DFT results

r2SCAN + transition-state theory with r2SCAN vibrations gives ReAl6 [Cmcm, No. 63] (0.2 atomic percent excess rhenium) (remark: this method missed its lab check on diffusion in compounds; a lower path may exist) an Arrhenius activation energy of the a-axis net-transport diffusion coefficient (not the tracer one) of Re at 300 °C of 2.32 eV, a log₁₀(D_a / cm² s⁻¹) for net Re transport at 100 °C (non-tracer) of -34.0, a log₁₀(D_a / cm² s⁻¹) for net Re transport at 300 °C (non-tracer) of -23.1, a log₁₀(D_a / cm² s⁻¹) for net Re transport at 400 °C (non-tracer) of -20.0, a pre-exponential term D_0 of Re diffusion along [100] (net transport, not tracer) of 0.002 cm²/s and an activation volume ΔV* of the net-transport diffusion coefficient of Re along a (not the tracer coefficient) of -0.26 atomic volumes.